DFT results

When a coherent epitaxial Pd film on Al(111) is calculated with rev-vdW-DF2 (remark: the same calculation in r2SCAN+rVV10 missed its lab check on wetting), the energy change per atom on transferring metal from its unstrained bulk to monolayer 1 (negative when it wets) is -0.74 eV, the energy change per atom on transferring metal from its unstrained bulk to monolayer 2 is 0.11 eV, the energy change per atom on transferring metal from its unstrained bulk to monolayer 3 is 0.10 eV, the Δγ for the first monolayer, bulk-metal reference is -1.67 J/m², the adsorption energy per atom of the first monolayer, free-atom reference (positive = exothermic) is 4.76 eV and the energy per film atom to move the first monolayer from on top of the substrate to just below its top layer is -0.58 eV.
When a pseudomorphic Mo film on the bare ZrN(100) surface is calculated with PBEsol (remark: the same calculation in r2SCAN+rVV10 missed its lab check on wetting), the energy change per atom on transferring metal from its unstrained bulk to monolayer 1 (negative when it wets) is 2.17 eV, the energy change per atom on transferring metal from its unstrained bulk to monolayer 2 is -0.95 eV, the energy change per atom on transferring metal from its unstrained bulk to monolayer 3 is 0.42 eV, the Δγ for the first monolayer, bulk-metal reference is 3.32 J/m² and the adsorption energy per atom of the first monolayer, free-atom reference (positive = exothermic) is 4.95 eV.
When a coherent epitaxial Re film on Ir(110) is calculated with r2SCAN+rVV10 (remark: this method missed its lab check on wetting), the energy change per atom on transferring metal from its unstrained bulk to monolayer 1 (negative when it wets) is 0.01 eV, the energy change per atom on transferring metal from its unstrained bulk to monolayer 2 is 0.16 eV, the energy change per atom on transferring metal from its unstrained bulk to monolayer 3 is -0.15 eV, the Δγ for the first monolayer, bulk-metal reference is 0.02 J/m², the adsorption energy per atom of the first monolayer, free-atom reference (positive = exothermic) is 7.95 eV and the energy per film atom to move the first monolayer from on top of the substrate to just below its top layer is -0.57 eV.
When a coherent epitaxial Pd film on Ag(110) is calculated with r2SCAN+rVV10 (remark: this method missed its lab check on wetting; this method wrongly makes the bulk metal magnetic), the energy change per atom on transferring metal from its unstrained bulk to monolayer 1 (negative when it wets) is 0.27 eV, the energy change per atom on transferring metal from its unstrained bulk to monolayer 2 is 0.18 eV, the energy change per atom on transferring metal from its unstrained bulk to monolayer 3 is 0.07 eV and the Δγ for the first monolayer, bulk-metal reference is 0.36 J/m².
We ran rev-vdW-DF2 on pseudomorphic Pd on Ta(100) (remark: the same calculation in r2SCAN+rVV10 missed its lab check on wetting) and found that its energy change per atom on transferring metal from its unstrained bulk to monolayer 1 (negative when it wets) is -1.39 eV, its energy change per atom on transferring metal from its unstrained bulk to monolayer 2 is -0.26 eV, its energy change per atom on transferring metal from its unstrained bulk to monolayer 3 is 0.18 eV, its Δγ for the first monolayer, bulk-metal reference is -2.05 J/m², its adsorption energy per atom of the first monolayer, free-atom reference (positive = exothermic) is 5.42 eV and its energy per film atom to move the first monolayer from on top of the substrate to just below its top layer is 1.66 eV.
We ran rev-vdW-DF2 on pseudomorphic Rh on TiN(111), with a full layer of O in the places of the next N (remark: the same calculation in r2SCAN+rVV10 missed its lab check on wetting; an idealized termination) and found that its energy change per atom on transferring metal from its unstrained bulk to monolayer 1 (negative when it wets) is 2.09 eV, its energy change per atom on transferring metal from its unstrained bulk to monolayer 2 is 0.13 eV, its energy change per atom on transferring metal from its unstrained bulk to monolayer 3 is 0.28 eV, its Δγ for the first monolayer, bulk-metal reference is 4.34 J/m² and its adsorption energy per atom of the first monolayer, free-atom reference (positive = exothermic) is 4.02 eV.
When pseudomorphic Au on bare WC(0001), ending in W is calculated with PBEsol (remark: the same calculation in r2SCAN+rVV10 missed its lab check on wetting), the energy change per atom on transferring metal from its unstrained bulk to monolayer 1 (negative when it wets) is -0.75 eV, the energy change per atom on transferring metal from its unstrained bulk to monolayer 2 is -0.16 eV, the energy change per atom on transferring metal from its unstrained bulk to monolayer 3 is -0.07 eV, the Δγ for the first monolayer, bulk-metal reference is -1.64 J/m² and the adsorption energy per atom of the first monolayer, free-atom reference (positive = exothermic) is 4.48 eV.
When a pseudomorphic Ni film on the bare MgO(100) surface is calculated with r2SCAN+rVV10 (remark: this method missed its lab check on wetting), the energy change per atom on transferring metal from its unstrained bulk to monolayer 1 (negative when it wets) is 2.01 eV, the energy change per atom on transferring metal from its unstrained bulk to monolayer 2 is -0.11 eV, the energy change per atom on transferring metal from its unstrained bulk to monolayer 3 is 0.19 eV, the Δγ for the first monolayer, bulk-metal reference is 3.65 J/m² and the adsorption energy per atom of the first monolayer, free-atom reference (positive = exothermic) is 2.84 eV.
When a coherent epitaxial Cu film on Pt(100) is calculated with PBEsol (remark: the same calculation in r2SCAN+rVV10 missed its lab check on wetting), the energy change per atom on transferring metal from its unstrained bulk to monolayer 1 (negative when it wets) is -0.35 eV, the energy change per atom on transferring metal from its unstrained bulk to monolayer 2 is 0.06 eV, the energy change per atom on transferring metal from its unstrained bulk to monolayer 3 is 0.01 eV, the Δγ for the first monolayer, bulk-metal reference is -0.74 J/m², the adsorption energy per atom of the first monolayer, free-atom reference (positive = exothermic) is 4.43 eV and the energy per film atom to move the first monolayer from on top of the substrate to just below its top layer is 0.12 eV.
When a coherent epitaxial Pt film on Ir(110) is calculated with PBEsol (remark: the same calculation in r2SCAN+rVV10 missed its lab check on wetting), the energy change per atom on transferring metal from its unstrained bulk to monolayer 1 (negative when it wets) is -0.55 eV, the energy change per atom on transferring metal from its unstrained bulk to monolayer 2 is -0.11 eV, the energy change per atom on transferring metal from its unstrained bulk to monolayer 3 is 0.10 eV, the Δγ for the first monolayer, bulk-metal reference is -0.85 J/m² and the energy per film atom to move the first monolayer from on top of the substrate to just below its top layer is 0.77 eV.
When a pseudomorphic Hf film on the bare TaC(100) surface is calculated with r2SCAN+rVV10 (remark: this method missed its lab check on wetting), the energy change per atom on transferring metal from its unstrained bulk to monolayer 1 (negative when it wets) is -0.12 eV, the energy change per atom on transferring metal from its unstrained bulk to monolayer 2 is -0.17 eV, the energy change per atom on transferring metal from its unstrained bulk to monolayer 3 is 0.13 eV, the Δγ for the first monolayer, bulk-metal reference is -0.20 J/m² and the adsorption energy per atom of the first monolayer, free-atom reference (positive = exothermic) is 6.81 eV.
When a coherent epitaxial Pt film on Rh(110) is calculated with r2SCAN+rVV10 (remark: this method missed its lab check on wetting; the slab's magnetism may be an artefact), the energy change per atom on transferring metal from its unstrained bulk to monolayer 1 (negative when it wets) is -0.29 eV, the energy change per atom on transferring metal from its unstrained bulk to monolayer 2 is -0.06 eV, the energy change per atom on transferring metal from its unstrained bulk to monolayer 3 is 0.06 eV, the Δγ for the first monolayer, bulk-metal reference is -0.46 J/m², the adsorption energy per atom of the first monolayer, free-atom reference (positive = exothermic) is 6.40 eV and the energy per film atom to move the first monolayer from on top of the substrate to just below its top layer is 0.18 eV.
When a coherent epitaxial Ti film on Pd(111) is calculated with r2SCAN+rVV10 (remark: this method missed its lab check on wetting; the program warned about an electronic state; the slab's magnetism may be an artefact), the energy change per atom on transferring metal from its unstrained bulk to monolayer 1 (negative when it wets) is -0.30 eV, the energy change per atom on transferring metal from its unstrained bulk to monolayer 2 is -0.07 eV, the Δγ for the first monolayer, bulk-metal reference is -0.73 J/m², the adsorption energy per atom of the first monolayer, free-atom reference (positive = exothermic) is 5.17 eV and the energy per film atom to move the first monolayer from on top of the substrate to just below its top layer is -1.13 eV.
When a coherent epitaxial Hf film on Mo(100) is calculated with rev-vdW-DF2 (remark: the same calculation in r2SCAN+rVV10 missed its lab check on wetting), the energy change per atom on transferring metal from its unstrained bulk to monolayer 1 (negative when it wets) is -1.18 eV, the energy change per atom on transferring metal from its unstrained bulk to monolayer 2 is 0.07 eV, the energy change per atom on transferring metal from its unstrained bulk to monolayer 3 is 0.09 eV, the Δγ for the first monolayer, bulk-metal reference is -1.90 J/m², the adsorption energy per atom of the first monolayer, free-atom reference (positive = exothermic) is 7.66 eV and the energy per film atom to move the first monolayer from on top of the substrate to just below its top layer is 1.29 eV.
We ran RPBE on pseudomorphic Ru on Ag(100) (remark: the same calculation in r2SCAN+rVV10 missed its lab check on wetting) and found that its energy change per atom on transferring metal from its unstrained bulk to monolayer 1 (negative when it wets) is 2.19 eV, its energy change per atom on transferring metal from its unstrained bulk to monolayer 2 is -0.38 eV, its energy change per atom on transferring metal from its unstrained bulk to monolayer 3 is 0.94 eV, its Δγ for the first monolayer, bulk-metal reference is 3.96 J/m², its adsorption energy per atom of the first monolayer, free-atom reference (positive = exothermic) is 3.78 eV and its energy per film atom to move the first monolayer from on top of the substrate to just below its top layer is -0.63 eV.
We ran r2SCAN+rVV10 on pseudomorphic Al on Pt(111) (remark: this method missed its lab check on wetting; the slab's magnetism may be an artefact) and found that its energy change per atom on transferring metal from its unstrained bulk to monolayer 1 (negative when it wets) is -1.19 eV, its energy change per atom on transferring metal from its unstrained bulk to monolayer 2 is -0.20 eV, its energy change per atom on transferring metal from its unstrained bulk to monolayer 3 is 0.05 eV, its Δγ for the first monolayer, bulk-metal reference is -2.85 J/m², its adsorption energy per atom of the first monolayer, free-atom reference (positive = exothermic) is 4.92 eV and its energy per film atom to move the first monolayer from on top of the substrate to just below its top layer is -1.12 eV.